- Au2Be (space group No. 139): DFT-LDA formation energy per atom -0.18 eV per atom